DFT results

monoclinic GaRbP (#12), (010)-oriented surface, 9.9 Å thick layer | HSE | surface energy: 0.35 J/m2
monoclinic Ga2TiF8 (#12), (010)-oriented surface, 10.3 Å thick layer | r²SCAN | electron affinity: 5.72 eV
tetragonal Pd2BaSb2 (#129), (100)-oriented surface, 7.1 Å thick layer | HSE12s | calculated band gap: 0.00 eV
rhombohedral RhKTe2 (#160), (11-20)-oriented surface, 6.1 Å thick layer | HSE (remark: doubtful: it includes the strain energy of another functional's geometry) | surface energy: 0.57 J/m2
Mg2Al2Se3Te2 (P-3m1) | rVV10 | lowest optical phonon at the zone centre (negative if imaginary): 29.85 cm⁻¹
hexagonal AlInLa (#187) | PET-OMat-S (machine-learned potential) | volume: 26.3 Å³/atom
tetragonal AlCu4Au5 (#123), Cd atom occupying an Au lattice site (next to 2 Au and 8 Cu), on 1 of 20 sublattice sites | r²SCAN | lattice constant a: 3.198 Å | lattice constant c: 14.50 Å | mean distance from the doped site to its 10 nearest neighbours: 2.744 Å | change in volume per atom: 0.314 %
tetragonal Pd9Zr2Y (#123), neutral Pd vacancy (site 2 of 4), 24-atom supercell, elemental reference states | r²SCAN | formation energy: 2.28 eV
Hf3O (P6322), (11-20) surface, 11.0 Å film | HISS | calculated band gap: 0.00 eV
orthorhombic Cu7Pt5 (#65) | GGA-PBEsol | density of states within about 0.4 eV of the Fermi level: 0.634 states/eV per atom
Sn3Si2CGe4 (C2) | HSE | calculated band gap: 0.58 eV
BaCu2Al3 (Cmcm), neutral Ba vacancy, 24-atom cell | r²SCAN+SOC | density of states within about 0.4 eV of the Fermi level: 0.317 states/eV per atom